Computed values

- bilayer of α-In₂Se₃-type In₂S₃ (fourfold side down) on α-In₂Se₃-type In₂S₃ (fourfold side up) sliding from AcBbA BcCaB to AcBbA CaAbC stacking, at +2% biaxial strain, sites lettered from the bottom, anions in capitals: optB86b-vdW (remark: the same calculation in r2SCAN+rVV10 missed its lab check; a layer's own planes slip at some shifts, so it may keep its form only by symmetry) width of a shear domain wall (Frenkel-Kontorova model) 3.10 nm
- bilayer of H-WSTe (S-W-Te from the bottom) on H-WSTe (Te-W-S from the bottom) sliding from AbA BcB to AbA CaC stacking, sites lettered from the bottom, anions in capitals: rev-vdW-DF2 (remark: the same calculation in r2SCAN+rVV10 missed its lab check; sensitive to the choice of valence shells) width of a shear domain wall (Frenkel-Kontorova model) 3.88 nm
- bilayer of GaSe-type GaInS2 (S-Ga-In-S from the bottom) on GaSe-type GaInS2 (S-In-Ga-S from the bottom) sliding from AbbA BccB to AbbA CaaC stacking, sites lettered from the bottom, anions in capitals: r²SCAN+rVV10 (remark: this method missed its lab check) width of a shear domain wall (Frenkel-Kontorova model) 3.73 nm
- a bilayer of H-MoSeTe (Te-Mo-Se from the bottom) on H-MoSeTe (Se-Mo-Te from the bottom) sliding from AbA BcB to AbA CaC stacking, sites lettered from the bottom, anions in capitals: optB86b-vdW (remark: the same calculation in r2SCAN+rVV10 missed its lab check; sensitive to the choice of valence shells) width of a shear domain wall (Frenkel-Kontorova model) 3.76 nm
- GaSe-type Ga₂SSe bilayer (upper layer S-Ga-Ga-Se, lower layer Se-Ga-Ga-S, from the bottom) sliding from AbbA BccB to AbbA CaaC stacking, sites lettered from the bottom, anions in capitals: DFT-LDA (remark: the same calculation in r2SCAN+rVV10 missed its lab check) width of a shear domain wall (Frenkel-Kontorova model) 4.03 nm